Computed values

formula  case  theory  remark  impurity potential seen by holes 0.25 eV from E_V at a crystal momentum transfer of 0.48 Å⁻¹ (rms matrix element × V_cell) [eV Å³]
InSb (F-43m) at a substitutional Si doping level of 4.5×10²⁰ cm⁻³ (Sb-site dopant fraction x = 3.12%)  periodic dopant array, charge state q = 0, cell fixed to the undoped r2SCAN+rVV10 lattice, no SOC  LAK on r2SCAN geometries  not checked against measurements  29